Calculations on the pre-reaction complex of the gas-phase protolysis IrF6 + (CH3)2NNH2 → Ir(CH3N(CH3)NH)F5 + HF (quartet electronic state) with ωB97X-D3(BJ) yield a H–F distance (bond formed in the reaction) of 1.91 Å and a Mayer bond order of the H–F bond formed in the reaction of 0.05.

With ωB97X-D3(BJ), we obtain for the transition state of the gas-phase protolysis ReF6 + CH3OH → Re(CH3O)F5 + HF (doublet path) a length of the forming H–F bond of 1.07 Å and a Mayer bond order of the forming H-F bond of 0.61.

With ωB97X-D3(BJ), we obtain for the pre-reaction complex of the gas-phase protolysis MoF5 + (CH3)2NNH2 → Mo(CH3N(CH3)NH)F4 + HF (2S+1 = 2) a H–F distance (bond formed in the reaction) of 2.20 Å and a Mayer bond order of the H–F bond formed in the reaction of 0.00.